Computed values

At the r2SCAN on HSE06 geometries level, O on As's site next to a vacancy of Ga in zinc-blende GaAs (F-43m) (charge 0, spin 1, about Cs symmetry) shows a net spin on all the As atoms of 1.69 electrons, a net spin on all the Ga atoms of 0.30 electrons and a net spin on all the O atoms of 0.00 electrons.
According to DD-PBE0 on HSE06 geometries, a complex of germanium on the silicon site and arsenic on the silicon site in quartz (silicon dioxide) (P3221, #154) (defect charge 0, electron spin 1/2, point symmetry ~C1) (remark: this charge is never the stable one) has a net spin on all the As atoms of 0.37 electrons, a net spin on all the Ge atoms of 0.00 electrons, a net spin on all the O atoms of 0.63 electrons and a net spin on all the Si atoms of 0.01 electrons.